DFT results

Ge, V_Ge-P_Ge, at the measured lattice, charge 0, spin 1/2, about Cs symmetry, nucleus: Ge with 4 Ge at 2.44 to 2.49 Å, 5.86 Å from the atom with the most spin, mean of 2 alike
functional: HSE06 hybrid DFT
remark: probably depends on the cell's size; sensitive to the k-mesh; rough, as it's sensitive to the k-mesh; the isotropic part lacks core polarization
⁷³Ge hyperfine principal value A1 (ordered by increasing magnitude): -7.86 MHz
⁷³Ge hyperfine principal value A2 (ordered by magnitude): -8.10 MHz
germanium-73 hyperfine interaction along the principal axis of strongest coupling: -14.7 MHz

argutite (GeO₂), point defect Zn_Ge, charge -1, spin 1/2, about D2h symmetry, nucleus: Ge with 6 O at 1.87 to 1.91 Å, 5.32 Å from the atom with the most spin, mean of 4 alike
functional: HSE06 hybrid DFT
remark: the isotropic part lacks core polarization
⁷³Ge hyperfine principal value A1 (ordered by increasing magnitude): 0.66 MHz
⁷³Ge hyperfine principal value A2 (ordered by magnitude): 0.75 MHz
germanium-73 hyperfine interaction along the principal axis of strongest coupling: 0.76 MHz